EAM (force field) run on AlCu (space group No. 166), (10-10)-plane biaxial strain: +0.5% finished: energy relative to the unstrained cell = 0.547 meV/atom, mean in-plane stress, positive in tension = 1.302 GPa
PBEsol run on GeV3C3Sn (space group No. 25), at 6 GPa finished: lattice constant a = 3.270 Å, lattice constant b = 6.642 Å, lattice constant c = 5.053 Å, density = 5.753 g/cm³, mean distance to the nearest neighbour = 1.996 Å, shortest distance from C to its first shell of neighbours = 1.897 Å